Sc2Sn2O7 in Fd-3m, cubic | PBEsol | hole effective mass (harmonic mean over directions) 1.010 mₑ
PbZn4Se2Te3 in I-4m2, tetragonal | PBEsol | hole effective mass (harmonic mean over directions) 0.602 mₑ
Tl2MgFCl3 in Immm, orthorhombic | r2SCAN | hole effective mass (harmonic mean over directions) 0.648 mₑ
MoClI3 in P63mc, hexagonal | r²SCAN+D3(BJ) | hole effective mass (harmonic mean over directions) 2.500 mₑ | largest on-site spin moment 1.591 μ_B
C22H12N2O2S in P-1, triclinic, at 1 GPa | r²SCAN+D3(BJ) (remark: doubtful) | hole effective mass (harmonic mean over directions) 5.429 mₑ
Ga2Al3N5 in Imm2, orthorhombic, +6.75% shear strain between [001] and [100] | AM05 | hole effective mass (harmonic mean over directions) 0.633 mₑ
LuRhH6 in R-3m, rhombohedral | MS0 | hole effective mass (harmonic mean over directions) 0.248 mₑ
ScBN2 in R3m, rhombohedral | PBEsol | hole effective mass (harmonic mean over directions) 2.596 mₑ